First-principles data

With PBEsol, we obtain for TiC on 1.8 nm HfO2 and 0.7 nm SiO2, oxygen plane with 3 N, contact plane with 4 Hf, second plane with 2 N an ideal work of separation of 8.41 J m⁻².

With PBEsol rigid separation, we obtain for TiN on 2.76 nm HfO2 and 0.4 nm SiO2, oxygen plane with 2 N, contact plane with 4 Ir an ideal work of separation of 5.12 J m⁻².

Calculations on type-B CoSi$_2$ on silicon doped at 2.5 × 10²⁰ cm⁻³ with boron occupying 1/3 of the sites in plane 1 with PBEsol yield an ideal work of separation of 3.05 J m⁻² and a depth of E$_F$ in the slab's own bands of 0.017 eV.

Calculations on NbN/HfO$_2$ (2.5 nm)/SiO$_2$ (0.4 nm) with 3 Sc in the cap plane and 2 N in the oxygen plane with PBE yield an ideal work of separation of 4.29 J m⁻².